DFT results

With DFT-LDA, we obtain for YSc3C2S2 (P3m1) an average DOS within approximately ±0.2 eV of the Fermi level of 0.078 states/eV per atom.
With HSE, we obtain for Cr3Ga (Fm-3m) a net magnetic moment μ of 0.8 μB per atom.
Calculations on tetragonal Ti3Zn2Ga (P4/mmm) with r²SCAN yield a volume of 15 Å3/atom.
With GGA-PBEsol, we obtain for hexagonal SrCdOTe (P63mc) a volume of 25 Å3/atom.